Computed values

[DFT-r2SCAN] Ga2TeS2 (space group I41md): computed direct gap Eg^dir = 2.61 eV
[DFT-r2SCAN] MgZn7O8 (space group Cm), neutral oxygen vacancy (V_O), O-rich growth conditions: defect formation energy = 4.11 eV
[DFT-r2SCAN] Pd7InGe2 (space group I4/mmm), (100) slab: workfunction = 4.63 eV
[DFT-r2SCAN] Li3Al2 (space group R-3m), (01-18) slab: workfunction = 3.34 eV